Within SevenNet-0 (machine-learned potential), the (001) surface plane of β-iron monoboride (4.0 Å slab) is found to have a surface formation energy of 2.61 J/m2.

Experimentally, Ag (Fm-3m) has a mean surface energy of 1.1 J/m². Within SCC-DFTB (tight binding), the (100) surface plane of elemental silver (Ag) in C2/m, #12 (8.8 Å slab) is found to have a surface formation energy of 1.24 J/m2.

Within DFT (PBE), the (100) surface plane of Cs2LiVS4 in Fddd, #70 (5.8 Å slab) is found to have a surface formation energy of 0.80 J/m2.

Within MACE-MPA-0 (machine-learned potential), the (001) surface plane of W2MoSi6 in C222, #21 (13.2 Å slab) is found to have a surface formation energy of 1.79 J/m2.